Computed values

r2SCAN with HSE06's shift predicts that amorphous Ge28Sb12Se60 (at.%) (remark: a learned potential made the glass) has a RI at 1550 nm of 2.924.
r2SCAN with HSE06's shift predicts that amorphous Ge8As50Se42 (at.%) (remark: a learned potential made the glass) has a RI at 1550 nm of 3.035.
r2SCAN with HSE06's shift predicts that amorphous As39Sb30S31 (at.%) (remark: a learned potential made the glass) has a RI at 1550 nm of 3.812.
r2SCAN with HSE06's shift predicts that amorphous Ge16Se54S30 (at.%) (remark: a learned potential made the glass) has a RI at 1550 nm of 2.286.